DFT results

* reaction Co(Me-amd)* → Co* + Me-amd* on Si-terminated CoSi2(111), Me-amd: N,N'-dimethylacetamidinate: rev-vdW-DF2 (remark: this method missed its lab check; no saddle was found on the path) energy of the proposed path's top above the adsorbed reactant 0.98 eV
* bare α-Al2O3(0001), reaction Al* + TiCl4(g) → [1 Ti in Al's place, with 1 Cl adsorbed]* + AlCl3(g) at a top Al atom (originally bonded to 3 O), 1.37 nm² cell: RPBE//r²SCAN+rVV10 (remark: not checked against measurements) reaction energy of the conversion -0.77 eV
* gas-phase oxidative addition RhCp(CO) + HCl → RhHCpCl(CO): r²SCAN-D4//ωB97X-D3(BJ) (remark: the same calculation in ωB97M-V missed its lab check on transition metals' reaction enthalpies) reaction enthalpy at 298 K -174.6 kJ/mol
* the Al-rich antiphase boundary on (1 0 0) with displacement vector 1/2[1 -1 1] in CsCl-type RuAl: r²SCAN excess volume per area (against the perfect crystal with as many atoms) -0.10 Å, shortest Al-Al distance 2.69 Å, shortest Al-Ru distance 2.48 Å, shortest Ru-Ru distance 2.98 Å
* amorphous Ga2O3, O atom (bonded to 3 Ga; 3.36 Å from the defect) at an O vacancy holding one H (charge +1; as H on metal; the missing O was bonded to 3 Ga; nearest metals Ga at 1.7 Å, Ga at 2.0 Å, Ga at 2.0 Å, Ga at 2.9 Å and Ga at 3.1 Å): LAK on r²SCAN geometries (remark: such values missed their lab check; a learned potential made the glass) quadrupole coupling C_Q of ¹⁷O 5.37 MHz
* slab model of the tetragonal Hf0.5Zr0.5O2 (110) surface (P42/nmc, free-standing, 6 cation layers), Miller indices referred to a 3.6 × 3.6 × 5.2 Å cell, alternating Hf and Zr planes, clean surface: r²SCAN+rVV10 (remark: not checked against measurements; it may have no barrier to the lower form; only metastable) mean cation Bader charge in cation layer 1 (counted from the surface, mean of both faces) 2.60 e, mean cation Bader charge in cation layer 2 (counted from the surface, mean of both faces) 2.67 e, mean cation Bader charge in cation layer 3 (counted from the surface, mean of both faces) 2.67 e
* isolated neutral Cs–Re atom pair, ΔE = E_pair − ΣE_atom, lowest electronic state identified: scalar-relativistic CCSD(T) (remark: not checked against measurements) interaction energy (0.5 Å apart) 4339.6 eV, interaction energy (0.6 Å apart) 2409.8 eV, interaction energy (0.7 Å apart) 1394.7 eV, interaction energy (0.8 Å apart) 831.3 eV, interaction energy (0.9 Å apart) 518.0 eV, interaction energy (1 Å apart) 331.5 eV
* the gas-phase dissociation HfI3 → HfI2 + I: r²SCAN-D4//ωB97X-D3(BJ) (remark: not checked against measurements; includes a large, rough spin-orbit shift) bond dissociation energy at 0 K 3.89 eV
* amorphous In-Ga-Zn oxide (In:Ga:Zn = 2:1:1), Ga atom (with a share of the trapped electrons; neighbours O at 1.82, 1.90 and 1.95 Å; nearest metal In at 2.71 Å; 1.67 Å from the defect) at an O vacancy (charge 0; the missing O was bonded to 1 In and 2 Ga; nearest metals In at 1.5 Å, Ga at 1.7 Å, Ga at 2.8 Å, Zn at 3.2 Å and Zn at 3.3 Å): r²SCAN (remark: such values missed their lab check; a learned potential made the glass) quadrupole coupling C_Q of ⁷¹Ga -16.8 MHz, field-gradient asymmetry η 0.72
* gaseous TaMeCl⁻, triplet, anion of: chloro(methyl)tantalum: PBE0-D3(BJ)//ωB97X-D3(BJ) (remark: the singlet is spin-contaminated, so the true gap is probably about twice this; a ground state's spin is unsure) electronic energy of the singlet relative to the triplet 0.22 eV
* wurtzite-type Zn0.67Mg0.33O substituted with lithium on 4.17% of the cation sites and compensating oxygen vacancies on 2.08% of the oxygen sites, fully relaxed, single Zn30Mg16Li2O47 SQS: r²SCAN (remark: not checked against measurements) static permittivity perpendicular to c (at fixed strain) 7.15, static permittivity along c (at fixed strain) 8.37
* N on O's site with added H near the interface of amorphous Al2O3 on bixbyite In2O3(001), 0.1 Å into the bixbyite In2O3 from interface 1: HSE (remark: one site in one model; not checked against measurements) binding energy (positive if bound) relative to a free H atom (charge 0 before and after) 4.76 eV, binding energy (positive if bound) relative to a free H atom (Fermi level at the CBM of bixbyite In2O3) 4.23 eV